Calculated properties

Task: estimate the B3LYP-D4/C-PCM result for INT2 for Si–Ge cleavage by HF in the SiGe cluster model SiH2(GeH3)-GeH3 in aqueous solution (4 further explicit waters, etchant at 1 mol/L, associative path; at this point: with the bond broken and a new group on the center) (remark: a structure keeps a stray imaginary mode).
Answer: Si–Ge(leaving group) distance 3.611 Å, internuclear separation R(Si–F) of the new bond 1.671 Å and new bond–leaving group bond angle 158 degrees

Q: What does B3LYP-D4/C-PCM give for the second transition state in the aqueous oxidation of the Si-Ge bond of Si(GeH3)3-GeH3 (a cluster model of SiGe) by H2O2 with F⁻ (3 further explicit waters, etchant at 1 mol/L, its parts already together, multistep oxidation; at this point: Ge-O forms, Si-Ge breaks, O-O breaks and H transfer)?
A: The Si–Ge(leaving group) distance is 2.506 Å and the magnitude of the imaginary wavenumber is 542 cm^-1.

Task: estimate the B3LYP-D4/C-PCM result for the second transition state in the aqueous cleavage of the Si-Ge bond of Si(GeH3)(SiH3)(OH)-GeH3 (a cluster model of SiGe) by HF (3 further explicit waters, etchant at 1 mol/L, associative path; at this point: Si-Ge breaks).
Answer: Si–Ge(leaving group) distance 3.667 Å and magnitude of the imaginary wavenumber 35 cm^-1

Task: estimate the B3LYP-D4/C-PCM result for the earliest intermediate in the cleavage of the Si-Ge bond joining Si(GeH3)3 to GeH3 (a SiGe cluster model) by aqueous OH⁻ accompanied by N(CH3)4⁺ (3 further explicit waters, etchant at 1 mol/L, its parts already together, associative path; at this point: adduct).
Answer: Si–Ge(leaving group) distance 2.389 Å, internuclear separation R(Si–O) of the new bond 1.788 Å and new bond–leaving group bond angle 101 degrees

Q: What does B3LYP-D4/C-PCM give for TS2 (Si–Ge hydrolysis assisted by NH3, SiGe model cluster SiH(GeH3)(OH)-GeH3, aqueous phase) (3 further explicit waters, etchant at 1 mol/L, associative path; at this point: Si-Ge breaks)?
A: The Si–Ge(leaving group) distance is 3.125 Å and the magnitude of the imaginary wavenumber is 64 cm^-1.

Q: What does B3LYP-D4/C-PCM give for the third transition state in the aqueous cleavage of the Si-Ge bond of SiH2(GeH3)-GeH3 (a cluster model of SiGe) by HF with H3O⁺ (3 further explicit waters, etchant at 1 mol/L, its parts already together, associative path; at this point: 2 H transfers)?
A: The Si–Ge(leaving group) distance is 3.686 Å and the magnitude of the imaginary wavenumber is 935 cm^-1.

Task: estimate the B3LYP-D4/C-PCM result for the transition state in the aqueous oxidation of the Si-Ge bond of Si(GeH3)3-GeH3 (a cluster model of SiGe) by H2SO5 (3 further explicit waters, etchant at 1 mol/L, its parts already together, one-step oxidation; at this point: Si-O forms, Ge-O forms, Si-Ge breaks, O-O breaks and 2 H transfers).
Answer: Si–Ge(leaving group) distance 2.499 Å, magnitude of the imaginary wavenumber 556 cm^-1, Si-O distance (forming bond) 2.217 Å and angle between the incoming and leaving groups at the reaction center 68 degrees

Task: estimate the B3LYP-D4/C-PCM result for the first reaction intermediate formed when HF breaks the Si-Ge bond of Si(OH)2F-GeH3 (a model cluster for SiGe) in water (3 further explicit waters, etchant at 1 mol/L, associative path; at this point: adduct).
Answer: Si–Ge(leaving group) distance 2.394 Å

Q: What does B3LYP-D4/C-PCM give for the first transition state in the aqueous cleavage of the Si-Ge bond of Si(OH)3-GeH3 (a cluster model of SiGe) by HF2⁻ with NH4⁺ (3 further explicit waters, etchant at 1 mol/L, its parts already together, associative path; at this point: Si-F forms)?
A: The Si–Ge(leaving group) distance is 2.379 Å, the magnitude of the imaginary wavenumber is 117 cm^-1, the Si-F distance (forming bond) is 2.269 Å and the angle between the incoming and leaving groups at the reaction center is 80 degrees.

Q: What does B3LYP-D4/C-PCM give for the third transition state in the aqueous cleavage of the Si-Ge bond of SiH(OH)2-GeH3 (a cluster model of SiGe) by HF with H3O⁺ (3 further explicit waters, etchant at 1 mol/L, its parts already together, associative path; at this point: 2 H transfers)?
A: The Si–Ge(leaving group) distance is 4.172 Å and the magnitude of the imaginary wavenumber is 615 cm^-1.

Q: What does B3LYP-D4/C-PCM give for the transition state in the aqueous oxidation of the Si-Ge bond of Si(GeH3)3-GeH3 (a cluster model of SiGe) by peracetic acid with HF (3 further explicit waters, etchant at 1 mol/L, its parts already together, one-step oxidation; at this point: Si-O forms, Ge-O forms, Si-Ge breaks, O-O breaks and 3 H transfers)?
A: The Si–Ge(leaving group) distance is 2.465 Å, the magnitude of the imaginary wavenumber is 393 cm^-1, the Si-O distance (forming bond) is 1.877 Å and the angle between the incoming and leaving groups at the reaction center is 74 degrees.

Task: estimate the B3LYP-D4/C-PCM result for the first intermediate in the aqueous oxidation of the Si-Ge bond of Si(OH)3-GeH3 (a cluster model of SiGe) by H2O2 with F⁻ (3 further explicit waters, etchant at 1 mol/L, its parts already together, multistep oxidation; at this point: adduct).
Answer: Si–Ge(leaving group) distance 2.407 Å, internuclear separation R(Si–F) of the new bond 1.776 Å and new bond–leaving group bond angle 85 degrees

Q: What does B3LYP-D4/C-PCM give for INT2 for Si–Ge cleavage by HF in the SiGe cluster model Si(OH)3-Ge(SiH3)3 in aqueous solution (3 further explicit waters, etchant at 1 mol/L, associative path; at this point: with the bond broken and a new group on the center)?
A: The Si–Ge(leaving group) distance is 4.112 Å, the internuclear separation R(Si–F) of the new bond is 1.606 Å and the new bond–leaving group bond angle is 155 degrees.

Q: What does B3LYP-D4/C-PCM give for TS2, oxidation of Si-Ge by H2O2 in water, cluster Si(OH)F2-GeH3 (model of SiGe) (3 further explicit waters, etchant at 1 mol/L, multistep oxidation; at this point: Ge-O forms, Si-Ge breaks, O-O breaks and H transfer)?
A: The Si–Ge(leaving group) distance is 2.516 Å and the magnitude of the imaginary wavenumber is 311 cm^-1.